## pristine AlN (10-10) facet, Si atom (in Cl3Si; bonded to 3 Cl, and to Al of the surface) of the adsorbed product of the step Si2Cl6 → SiCl3* + SiCl3* (SiCl3 = trichlorosilyl), coverage 1.08 × 10¹⁴ cm⁻²
r2SCAN ΔSCF on r2SCAN+rVV10 geometries results
remark: its lab check passed, but had no case like this; the product may have lower forms
core-level Si 2p3/2 binding energy (from the vacuum level of the adsorbate-free surface, calibrated to one measured line): 107.21 eV

## silicon vacancy close to the Si(001)/Al2O3 interface, at a depth of 8.6 Å in the Si from interface 1, between its upper (001) surface and Al2O3, site bound to 4 Si
TASK results
remark: one site in one model; the defect moves or rebonds away from this site; the same calculation in HSE06 missed its lab check
transition level above valence band of Si (-1/-2): 0.92 eV

## the reaction RuCl2(CO)3(g) + 5/3 Al(CH3)3(g) → RuAl(s) + 2/3 AlCl3(g) + 5/2 C2H6(g) + 3 CO(g)
ωB97M-V with measured sublimation enthalpies and rev-vdW-DF2's formation energy of the solid results
remark: this method missed its lab check
reaction enthalpy at 298 K: -3.80 eV

## WSe2, recoiling Se atom, 2H polytype, bonded to 3 W, 150-atom cell at 0 K, at r2SCAN+rVV10's lattice, kicked about 3° off [10-10], 65° from pointing at a bonded neighbour, on a line that passes 1.5 Å from the W atom 3.9 Å ahead, one trajectory after a recoil of 51.4 eV
r2SCAN molecular dynamics results
time of the highest potential energy: 132.6 fs
distance of the struck atom from its site (at the highest potential energy): 6.40 Å
closest Se-Se approach in the cell: 1.79 Å
closest Se-W approach in the cell: 1.95 Å
closest W-W approach in the cell: 2.32 Å

## InGaZnO4 (R3m) doped with tungsten to 4.9×10²⁰ atoms/cm³ (4% of the gallium sites), Ga–Zn layer-segregated crystal, periodically repeated neutral dopant, fixed undoped r2SCAN cell, 3m-symmetric site, no spin–orbit coupling
LAK on r2SCAN geometries results
remark: the same calculation in HSE06 missed its lab check; another form is close in energy, and other methods may prefer it
computed change in the band gap (undoped host with as many electrons in jellium): 0.006 eV
rise of the absorption edge (undoped host with as many electrons in jellium): 0.773 eV
optical effective mass (undoped host with as many electrons in jellium): 0.359 m_e
unscreened plasma energy (undoped host with as many electrons in jellium): 1.37 eV

## diffusion of tin atoms through the body-centred cubic molybdenum lattice
RPBE results
remark: the same calculation in r2SCAN missed its lab check
energy of the substitutional Sn above the most stable state of Sn there: 0.00 eV
energy of the pair of substitutional Sn and a vacancy on Mo sites above the most stable state of Sn there: 2.13 eV

## V2N (P-31m), Bi on V's site
optB86b-vdW on r2SCAN geometries results
remark: not checked against measurements
solution energy (against bulk Bi and bulk V): 6.47 eV

## the gas-phase abstraction Co(tmeda)Cl2 + Cl → Co(CH3N(CH3)CH2CHN(CH3)CH3)Cl2 + HCl, tmeda: tetramethylethylenediamine
ωB97X-D3(BJ) results
C-H distance (reacting bond in the first reactant): 1.11 Å
C-H Mayer bond order (reacting bond in the first reactant): 0.93
Hirshfeld charge on the Co in the first reactant: 0.26 e
Hirshfeld charge on the C at the reaction site in the first reactant: -0.02 e

## tetragonal ordered Ga0.5Al0.5Sb (P-4m2, #115), substitutional Bi on the Sb site, ordered alloy, elemental reference states for all atomic chemical potentials
DFT-HSE06 results
remark: not checked against measurements
formation energy with Fermi level in mid gap: 0.52 eV
most stable charge with Fermi level in mid gap: 0.00 e
formation energy with Fermi level at valence band top (charge 0): 0.52 eV

## gaseous Co(SiCl3)(CO)3
ωB97M-V//ωB97X-D3(BJ) results
ground-state spin multiplicity: 1

## baddeleyite (zirconium(IV) oxide), vacant O site next to substitutional Ga on the Zr site, charge +2, spin 1/2, on the O site with 3 Zr at a mean 2.09 Å, about C1 symmetry, nucleus: Ga with 5 O at 1.92 to 2.03 Å, part of the defect, 1.97 Å from the atom with the most spin
PBEsol on HSE06 geometries results
net spin on the atom (in its Voronoi cell): -0.007 electrons

## zincblende Si0.5Ge0.5, substitutional Mn on the Si site, an ordered alloy, charge +1, spin 1, about Td symmetry, nucleus: Ge with 4 Si at 2.40 to 2.41 Å, 6.07 Å from the atom with the most spin, mean of 12 alike
DFT-HSE06 results
remark: may be spin-contaminated; the isotropic part lacks core polarization
isotropic ⁷³Ge hyperfine coupling a: 0.34 MHz
axial ⁷³Ge hyperfine coupling b (A∥ = a + 2b): 0.83 MHz